First-principles data

Formula & Space group & Method & Density of states within about 0.2 eV of the Fermi level [states/eV per atom] & Shear modulus (Hill average) [GPa] & Young's modulus (Hill average) [GPa] & Elastic constant C11 [GPa] & Elastic constant C12 [GPa] & Elastic constant C13 [GPa] \\
\hline
Hf4MnRh3 & P4/mmm & r²SCAN & 0.575 & 56.66 & 154.3 & 239.7 & 177.2 & 136.1 \\